DFT results

Y2ZnGaSiAsO2 (R3m, rhombohedral) | r²SCAN+rVV10 | shear modulus 54 GPa | Young's modulus 136 GPa
MgBeBN (P6$_3$/mmc) | r2SCAN | average volume per atom 8 Å³ per atom
Ta$_3$GaAl (Cmmm) | r²SCAN+rVV10 | calculated E$_g$ 0.0 eV
Hf$_4$Be$_2$GeSiTe$_2$ (Pmm2) | r²SCAN+rVV10 | average volume per atom 19 Å³ per atom
Li$_5$Ag$_4$Sb$_3$ (P3m1) | r2SCAN | density 6.22 g/cm^3 | signed distance to the hull of all other phases (positive above) 22 meV atom⁻¹ | cohesive energy 2.65 eV per atom | DOS at the Fermi level 0.02 per eV per atom
CmVO4 (I41/amd) | r²SCAN+U | bulk modulus K 127 GPa
Ba$_2$TaO$_4$ (P4/mmm) | r2SCAN | density 7.70 g/cm^3 | cohesive energy 6.39 eV per atom | DOS at the Fermi level 0.22 per eV per atom
InS$_9$ (R-3) | r2SCAN | 58.4 nm reflectivity calculated with time-dependent DFT 9.7 % | 30.4 nm reflectivity calculated with time-dependent DFT 0.19 % | TDDFT absorption depth at 58.4 nm 14.9 nm | TDDFT absorption depth at 30.4 nm 113.2 nm | α⁻¹(30.4 nm)/α⁻¹(58.4 nm) 7.6